{"formula": "NiMgLa₂O₆", "sg": "R3̄", "case": "point defect V_La, in the growth limit that most favours this defect", "xc": "r2SCAN with HSE06 band edges", "remark": "further charges may be stable", "E_f(q = -2, E_F = E_VBM) [eV]": 7.94, "E_f(q = -3, E_F = E_VBM) [eV]": 8.97}
{"formula": "ZnIn2SeS3", "sg": "P2/m", "xc": "r2SCAN+rVV10", "volume [Å3/atom]": 23.8}